Task: estimate the rev-vdW-DF2 result for CH₂C(O)O(ads) → CHC(O)O(ads) + H(ads) on the Ru(101̄5) surface (remark: this method missed its lab check).
Answer: activation barrier from the adsorbed reactant 0.63 eV

Task: estimate the RPBE//rev-vdW-DF2 result for the reaction MoHCp(CO)3* → MoH(CO)3* + (Cp)* on Mo(110) (remark: it probably has a faster way to split; only an estimate, as no saddle converged; further bonds break past the saddle).
Answer: activation barrier from the adsorbed reactant 2.68 eV and energy of the transition state relative to the gas-phase reactant -0.21 eV